{"formula": "BaCu2Mn", "sg": "P4/mmm, no. 123", "xc": "SevenNet-l3i5 (machine-learned potential)", "lowest Γ-point phonon frequency excluding acoustic modes (imaginary reported as negative) [cm-1]": 81.99}
{"formula": "hcp Pd", "xc": "GGA-PBE", "lowest Γ-point phonon frequency excluding acoustic modes (imaginary reported as negative) [cm-1]": 64.12}
{"formula": "Br4CoCr", "sg": "Cmmm, no. 65", "xc": "SevenNet-l3i5 (machine-learned potential)", "lowest Γ-point phonon frequency excluding acoustic modes (imaginary reported as negative) [cm-1]": 21.80}
{"formula": "MgO2Zn", "sg": "R-3m, no. 166", "case": "(0001)-plane biaxial strain: -1.5%", "xc": "GGA-PBE", "lowest Γ-point phonon frequency excluding acoustic modes (imaginary reported as negative) [cm-1]": 174.6}
{"formula": "HfSi5Ge6", "sg": "C2", "xc": "SevenNet-l3i5 (machine-learned potential)", "lowest Γ-point phonon frequency excluding acoustic modes (imaginary reported as negative) [cm-1]": 43.16}
{"formula": "MnNiP2", "sg": "P-3m1, no. 164", "xc": "SevenNet-l3i5 (machine-learned potential)", "lowest Γ-point phonon frequency excluding acoustic modes (imaginary reported as negative) [cm-1]": 126.4}
{"formula": "BiLi2NbO6", "sg": "R-3, no. 148", "xc": "PET-OMAD-S (machine-learned potential)", "lowest Γ-point phonon frequency excluding acoustic modes (imaginary reported as negative) [cm-1]": 122.6}
{"formula": "PbSiGe2", "sg": "P3m1", "xc": "GGA-PBE", "lowest Γ-point phonon frequency excluding acoustic modes (imaginary reported as negative) [cm-1]": 28.96}
{"formula": "C5Ge3", "sg": "P-43m, no. 215", "xc": "GGA-PBEsol", "lowest Γ-point phonon frequency excluding acoustic modes (imaginary reported as negative) [cm-1]": 222.0}
{"formula": "AsGa2P", "sg": "P3m1, no. 156", "case": "+2.4% (0001) biaxial strain, out-of-plane dimension fixed", "xc": "GFN1-xTB (tight binding)", "lowest Γ-point phonon frequency excluding acoustic modes (imaginary reported as negative) [cm-1]": 60.68}
{"formula": "CHfMoN", "sg": "R3m, no. 160", "xc": "SevenNet-l3i5 (machine-learned potential)", "lowest Γ-point phonon frequency excluding acoustic modes (imaginary reported as negative) [cm-1]": 121.8}
{"formula": "α-ClCs", "case": "(110)-plane biaxial strain: +1.5%", "xc": "GGA-PBE", "lowest Γ-point phonon frequency excluding acoustic modes (imaginary reported as negative) [cm-1]": 63.76, "relative permittivity εr (electronic contribution, averaged over directions)": 2.710, "experiment": "unstrained ClCs (Pm-3m): electronic permittivity 2.6 (table mostly at 300 K)"}
{"formula": "O4ScTa", "sg": "Cmmm, no. 65", "xc": "SevenNet-l3i5 (machine-learned potential)", "lowest Γ-point phonon frequency excluding acoustic modes (imaginary reported as negative) [cm-1]": 15.71}
{"formula": "CGeO4", "sg": "F-43m, no. 216", "xc": "GGA-PBEsol", "lowest Γ-point phonon frequency excluding acoustic modes (imaginary reported as negative) [cm-1]": -251.2, "relative permittivity εr (electronic contribution, averaged over directions)": 2.591, "direction-averaged n(0)": 1.610, "refractive index difference ne − no": 0.000}
{"formula": "Al2CoCu", "sg": "P2/m, no. 10", "xc": "GGA-PBEsol", "lowest Γ-point phonon frequency excluding acoustic modes (imaginary reported as negative) [cm-1]": 121.7}
{"formula": "Ge4SiSn", "sg": "P3m1, no. 156", "xc": "PET-OMat-S (machine-learned potential)", "lowest Γ-point phonon frequency excluding acoustic modes (imaginary reported as negative) [cm-1]": 43.74}